DFT results

Q: What does SCAN give for L12 Mg3In (space group Pm-3m)?
A: The cell volume per atom is 22 Å³ per atom.

Task: estimate the PBE+D3(BJ) result for NbW₂MoS₈ (space group P3m1, trigonal).
Answer: E_form -1.0 eV/atom